Simulation summary

Al1 In2 N6 Sc3 (Pm) was studied in LMBJ, where its theoretical minimum direct energy gap equals 2.469 eV. Mo1 N4 Na2 Sn1 (I-4) was studied in hybrid DFT (HSE06), where its theoretical minimum direct energy gap equals 2.893 eV, its polycrystalline shear modulus in the Voigt-Reuss-Hill approximation equals 36.86 GPa, its VRH Young's modulus equals 94.63 GPa, its C11 equals 123.0 GPa, its C12 equals 36.65 GPa and its C13 equals 60.79 GPa. Ag4SiGeS6 (P1) (+2% uniaxial strain along [100]) was studied in PBEsol+D3, where its theoretical minimum direct energy gap equals 0.815 eV. Within hybrid DFT (HSE06), B2 Ga1 O6 Sc1 (R-3) is found to have a theoretical minimum direct energy gap of 6.668 eV. Within DFT (PBEsol), Zn6Te5S (I222) is found to have a theoretical minimum direct energy gap of 0.565 eV. C6H4ClN3 (P-1) (under 1.5 GPa) was studied in optPBE-vdW, where its theoretical minimum direct energy gap equals 2.757 eV. Cl2 Cs3 O1 Rb1 (Immm) was studied in DSH, where its theoretical minimum direct energy gap equals 3.811 eV. Within hybrid DFT (HSE06), Ba2Bi2O5 (P21/c) (at 4.5 GPa) is found to have a theoretical minimum direct energy gap of 2.912 eV. MgCN2 (R-3m) (-3% uniaxial strain along [0001]) was studied in B3LYP, where its theoretical minimum direct energy gap equals 6.152 eV. As1 Be1 Na1 (P6_3/mmc) (-2% biaxial strain parallel to (10-10)) was studied in DFT (r2SCAN), where its theoretical minimum direct energy gap equals 2.035 eV. Al3 O6 Y1 (R-3) was studied in HSE12s, where its theoretical minimum direct energy gap equals 7.411 eV and its orientationally averaged effective hole mass (harmonic average) equals 1.308 m_0. Within DD-r2SCANH, diindium trisulfide (P2_1/m) is found to have a theoretical minimum direct energy gap of 2.498 eV. Experimentally, In2S3 (β, tetragonal, spinel type, I41/amd) has a smallest direct gap of 2.03 eV.